At the r²SCAN ΔSCF level, a Fe interstitial (Fe<sub>i</sub>) in 4H-carborundum (4H polytype, charge -2, atom: Si with 4 C at 1.88 to 1.95 Å and 1 Fe at 2.21 Å, 2.2 Å from the defect) (remark: such values missed their lab check; the frozen core may make Si's shifts 10 to 20% too large) shows a Si 2p binding energy shift with respect to the corresponding site in the pristine bulk of -1.15 eV, a Si 2p binding energy minus its site-averaged value in the defect-free lattice of -1.13 eV, a Si 2p BE shift due to initial-state effects, relative to the same lattice site in the pristine bulk of -0.95 eV and a ΔE<sub>B</sub>(Si 2p) due to final-state effects (vs. the same site in the pristine host) of -0.20 eV.